First-principles data

r²SCAN gives ZnBaSi (P-6m2) a ρλ product along the least favorable axis of 152 ×10⁻¹⁶ Ω m².

r²SCAN predicts that Ga9Ca5 (Cmcm) has a minimum Ga–Ga interatomic distance of 2.61 Å and a NN Ca–Ga separation of 3.05 Å.

r²SCAN predicts that Ga2Au5Sr2 (P4/mmm) has an imaginary part of the interband dielectric function at 0.5 eV of 108, an imaginary part of the interband dielectric function at 0.75 eV of 55, an imaginary part of the interband dielectric function at 1 eV of 33, an imaginary part of the interband dielectric function at 1.25 eV of 23, an imaginary part of the interband dielectric function at 1.5 eV of 14 and an imaginary part of the interband dielectric function at 2 eV of 9.8.

r²SCAN predicts that Nb2CAs MAX phase has a compression modulus of 216 GPa. When Nb2CAs (P63/mmc) is measured, the bulk modulus is 224 GPa (MAX phase).

r²SCAN gives In4ZnCdO8 (R3m) a computed bandgap of 1.0 eV.

r2SCAN+rVV10 predicts that NpLaSr2P4 (P2/m) has a NN Np–P separation of 2.74 Å, a NN La–P separation of 2.96 Å and a NN Sr–P separation of 3.04 Å.

r²SCAN predicts that MnCrN2 (P63/mmc) has a ρλ product along the least favorable axis of 34.9 ×10⁻¹⁶ Ω m².

r²SCAN gives NbMnRuAl (F-43m) (remark: metallic, and in good metals electrons carry most of the heat) a Pugh's ductility index (B/G) of 2.42, a compressional wave velocity of 5.70 km s⁻¹, a shear wave velocity of 2.94 km s⁻¹, a Debye velocity of 3.29 km s⁻¹, a θ_Debye of 400 K and a κ_min of 1.1 W/mK.

r²SCAN gives CoEuOS (P63mc) an average partial charge on europium by Bader partitioning of 1.68 e, an average partial charge on cobalt by Bader partitioning of 0.88 e, an average partial charge on oxygen by Bader partitioning of -1.34 e and an average partial charge on sulfur by Bader partitioning of -1.21 e.

r²SCAN gives SnAl2Ga2 (P4/mbm) a lightness (L*) of 97, a color coordinate a* of 0.00, a CIELAB yellow-blue coordinate b* of 0.00 and a C* value in CIELAB color space of 0.00.

HSE gives RbIO2F2 (Pca21) a computed smallest valence-to-conduction band separation at the same k-point of 5.70 eV, a computed E_g^SOC of 5.47 eV and a computed SOC-corrected minimum direct gap of 5.48 eV.

r²SCAN gives AuRh2Si4 (R-3m) an unscreened plasma energy of the conduction electrons of 6.33 eV, a smallest principal Drude plasma energy ħω_p of 4.42 eV, a first (lowest) plasmon energy of 18.91 eV, a plasmonic quality factor −ε_1/ε_2 at 633 nm of 0.26, a solar absorptance of an opaque sample of 39 % and a luminous transmittance of a 10 nm thick film of 39 %.

r²SCAN predicts that Sn3PtNb12 (Pmmm) has a compression modulus of 180 GPa.

r²SCAN gives Cu3Ag3P2S8 (P1) a compression modulus of 71 GPa.

r2SCAN+U predicts that NiCoGaO4 (P4122) has a compression modulus of 209 GPa.

r2SCAN+rVV10 predicts that FeTe (Cmme) has a Fe spin moment magnitude (with SOC) of 3.06 Bohr magnetons.

r²SCAN gives SnIn3Ba (Cmcm) a plasma energy of 4.40 eV, a square root of the mean-square Fermi velocity of 8.84 ×10⁵ m/s, a ρλ of 24.9 ×10⁻¹⁶ Ω m², a minimum plasma frequency of 1.97 eV, a plasma frequency along the direction where it is highest of 5.34 eV and a ρ × λ (best axis) of 17.8 ×10⁻¹⁶ Ω m².

r2SCAN+rVV10 predicts that CeS2I2 (C2/m) has a computed smallest valence-to-conduction band separation at the same k-point of 0.86 eV and a computed E_g^SOC of 0.77 eV.

HSE predicts that U3NaO8 (P-62m) has a max abs(m) in U atomic spheres of 0.88 Bohr magnetons.

HSE gives YNa2IO6 (P21/c) a computed bandgap of 4.7 eV.

r²SCAN predicts that ScHf2ZrAs4 (P2/m) has a real part of the relative permittivity at 633 nm of 3.4 and an imaginary part of the dielectric function at 633 nm of 9.1.

r²SCAN gives Sc6Te3Se2S (C2/m) a ρλ product along the least favorable axis of 386 ×10⁻¹⁶ Ω m².

r²SCAN predicts that AgTeO3 (P21/c) has a Pugh's ductility index (B/G) of 3.51, a compressional wave velocity of 3.77 km s⁻¹, a shear wave velocity of 1.71 km s⁻¹, a Debye velocity of 1.93 km s⁻¹, a θ_Debye of 240 K and a κ_min of 0.70 W/mK.

r²SCAN gives Mn2PrSi2 (I4/mmm) a highest spin magnetic moment μ_spin in any atom-centred sphere with 4f moments left out of 3.46 Bohr magnetons.